DFT results

Formula; Case; Method; Remark; E_t − E_v (+1/0), a-Si₃N₄ [eV]; E_t − E_v (0/-1), a-Si₃N₄ [eV]
N vacancy with added O near the interface of SiO2 on Si3N4 (model 2); at a depth of 0.0 Å in amorphous Si₃N₄ from interface 1; r²SCAN; "one site in one model; the same calculation in HSE06 missed its lab check"; 1.20; 2.28